monoclinic BiGaSb2Se6 (Cm, No. 8), sheet, layer number N = 1 by HSEsol+SOC (remark: doubtful) -> ionization potential 5.94 eV
Ti2InN, (11-20) film, about 9 Å thick (on the ordered crystal's own axes), with Ga for the outermost In by HSE06 -> work function 3.43 eV
monoclinic HfN8Ti7 (C2/m, No. 12), N-site O (site 2 of 4), doped with 12.5% oxygen by PBEsol -> density of states within about 0.4 eV of the Fermi level 0.411 states/eV per atom
PdSe6WZr, Se-site Sb (site 4 of 6) in a sheet, 1 out of 18 by r2SCAN (remark: doubtful) -> work function 5.47 eV